We ran RPBE+D3 on trigonal Ga₂AlInN₂As₂ (P3m1) and found that its density of states within about 0.2 eV of the Fermi level is 0.182 states/eV per atom.
We ran AM05 on cubic CoPtAgAl (F4̄3m) (remark: doubtful) and found that its density of states within about 0.2 eV of the Fermi level is 0.660 states/eV per atom and its largest spin moment on one atom is 0.278 μB.
When trigonal Sc₂YN₃ (P3̄m1) is calculated with LDA, the density of states within about 0.2 eV of the Fermi level is 0.034 states/eV per atom.
We ran PBEsol on CoCuSn2 (P-3m1) (-1.6% biaxial strain in the (11-20) plane) and found that its density of states within about 0.2 eV of the Fermi level is 0.611 states/eV per atom, its mean Fermi velocity is 5.657 10⁵ m/s and its energy relative to the unstrained cell is 5.024 meV/atom.
When a two-dimensional (2D) nanosheet of Sc₄COCl₄ (in-plane strain: +3%, biaxial) is calculated with r2SCAN, the density of states within about 0.2 eV of the Fermi level is 0.331 states/eV per atom.
We ran PBE on tetragonal Ga₂AlNSb₂ (I4̄m2) (keeping the Ga₂AlNAs₂ lattice) and found that its density of states within about 0.2 eV of the Fermi level is 0.271 states/eV per atom.
We ran PBE on monoclinic WMo₃N₄ (P2/m) (+2% [010] uniaxial strain) and found that its density of states within about 0.2 eV of the Fermi level is 0.441 states/eV per atom, its energy relative to the unstrained cell is 5.769 meV/atom and its uniaxial stress, positive in tension is 9.283 GPa.
We ran PBE on rhombohedral PtCoOSe (R3m) ((101̄0) plane strained biaxially by -3.6%) and found that its density of states within about 0.2 eV of the Fermi level is 0.429 states/eV per atom, its mean Fermi velocity is 3.203 10⁵ m/s and its mean in-plane stress, positive in tension is -11.41 GPa.
We ran LDA on Ta2AsP (Imm2) (+2.25% uniaxial strain along [100]) (remark: doubtful) and found that its density of states within about 0.2 eV of the Fermi level is 0.142 states/eV per atom.
We ran LDA on monoclinic Pd₂GeSi (P2₁) and found that its density of states within about 0.2 eV of the Fermi level is 0.292 states/eV per atom.
We ran PBEsol on orthorhombic MgPdZn (Imma) and found that its density of states within about 0.2 eV of the Fermi level is 0.324 states/eV per atom.
When cubic S (Pm3̄m) is calculated with LDA, the density of states within about 0.2 eV of the Fermi level is 0.451 states/eV per atom and the mean Fermi velocity is 14.92 10⁵ m/s.
When tetragonal MgGeSi₂P₄ (I4̄) is calculated with PBEsol, the density of states within about 0.2 eV of the Fermi level is 0.221 states/eV per atom.
We ran r2SCAN on hexagonal CaGa₂ (P6₃/mmc) ((0001) plane strained biaxially by +2%) and found that its density of states within about 0.2 eV of the Fermi level is 0.098 states/eV per atom and its mean in-plane stress, positive in tension is 2.611 GPa.
When trigonal Cd₃SeTe₂ (P3̄m1) (external pressure of 1.5 GPa) is calculated with PBE (remark: doubtful), the density of states within about 0.2 eV of the Fermi level is 0.345 states/eV per atom.
When trigonal MgTl₂C₂ (P3̄m1) is calculated with r2SCAN, the density of states within about 0.2 eV of the Fermi level is 0.338 states/eV per atom.
When FeNiB2 (P21/m) (+0.75% uniaxial strain along [100]) is calculated with PBEsol, the density of states within about 0.2 eV of the Fermi level is 0.382 states/eV per atom, the energy relative to the unstrained cell is 0.400 meV/atom and the uniaxial stress, positive in tension is 2.520 GPa.
We ran PBE on cubic AuCu₂ (Fd3̄m) (keeping the MgCu₂ lattice) and found that its density of states within about 0.2 eV of the Fermi level is 0.340 states/eV per atom.
When orthorhombic YTe₃ (Cmcm) ([010]–[001] shear strain: +3%) is calculated with PBE+D3(BJ), the density of states within about 0.2 eV of the Fermi level is 0.238 states/eV per atom, the energy relative to the unstrained cell is 1.561 meV/atom and the shear stress is 0.571 GPa.
When monoclinic GaB₂N₂Sb (Cm) (external pressure of 8 GPa) is calculated with optB88-vdW, the density of states within about 0.2 eV of the Fermi level is 0.258 states/eV per atom.
We ran PBE on orthorhombic SnGe₇ (Amm2) (+2% [100] uniaxial strain) and found that its density of states within about 0.2 eV of the Fermi level is 0.045 states/eV per atom.
When tetragonal Y₂Fe₂O₃S₃ (P4̄m2) is calculated with PBEsol, the density of states within about 0.2 eV of the Fermi level is 0.648 states/eV per atom, the spin polarisation near the Fermi level is -60.22 % and the largest spin moment on one atom is 1.689 μB.
When tetragonal WMoO₆ (P4/mmm) is calculated with AM05 (remark: doubtful), the density of states within about 0.2 eV of the Fermi level is 0.122 states/eV per atom.
We ran SCAN on tetragonal ZrAl₃ (external pressure of 7.5 GPa) and found that its density of states within about 0.2 eV of the Fermi level is 0.247 states/eV per atom.
When hexagonal W₂MoN₃ (P6̄m2) (uniaxial ε_[11̄00] = -3%, ε_⊥ = 0) is calculated with PBE, the density of states within about 0.2 eV of the Fermi level is 0.524 states/eV per atom, the energy relative to the unstrained cell is 19.10 meV/atom and the uniaxial stress, positive in tension is -20.94 GPa.
When δ-NbN is calculated with PBE (remark: doubtful), the density of states within about 0.2 eV of the Fermi level is 0.458 states/eV per atom.
When cubic YAu₂Tl (Fm3̄m) (external pressure of 0.5 GPa) is calculated with PBEsol, the density of states within about 0.2 eV of the Fermi level is 0.423 states/eV per atom and the mean Fermi velocity is 8.793 10⁵ m/s.
We ran TPSS on orthorhombic FeCoP (Amm2) and found that its density of states within about 0.2 eV of the Fermi level is 0.396 states/eV per atom, its spin polarisation near the Fermi level is -62.80 % and its largest spin moment on one atom is 2.081 μB.
We ran PBE on trigonal TaWMoP₃ (P3m1) (remark: doubtful: the k-mesh, or the interpolation on it, may be too coarse) and found that its density of states within about 0.2 eV of the Fermi level is 0.438 states/eV per atom.
When trigonal GeSiCSn (P3m1) is calculated with PBE, the density of states within about 0.2 eV of the Fermi level is 0.179 states/eV per atom.
We ran LDA on TaRuCoAl (P4mm) and found that its density of states within about 0.2 eV of the Fermi level is 0.577 states/eV per atom and its mean Fermi velocity is 2.833 10⁵ m/s.
When Sr2ZrFeO6 (Fm-3m) (-0.8% uniaxial strain along [110]) is calculated with PBE, the density of states within about 0.2 eV of the Fermi level is 0.362 states/eV per atom, the spin polarisation near the Fermi level is -99.98 %, the largest spin moment on one atom is 1.602 μB, the energy relative to the unstrained cell is 0.580 meV/atom and the uniaxial stress, positive in tension is -1.828 GPa.